Q: What does r2SCAN give for Nb2CS MAX phase?
A: The net magnetic moment is 0.00 μB per atom.